Simulation summary

Within PET-OMAD-S (machine-learned potential), orthorhombic ordered Hf0.5Ti0.5Si2 (F222) is found to have a bulk modulus of 134 GPa. Within DFT (PBEsol), tetragonal Nb2WGe2 (P4/mbm) is found to have a bulk modulus of 210 GPa. Experiment gives W (Im-3m) a bulk modulus of 300 GPa (bcc, single crystal, 298 K, derived from measured single-crystal elastic constants). Within SevenNet-0 (machine-learned potential), tungsten is found to have a bulk modulus of 300 GPa. monoclinic Y2Cu3AlGa (Cm) was studied in PET-MAD-S 1.6 (machine-learned potential), where its bulk modulus equals 76 GPa.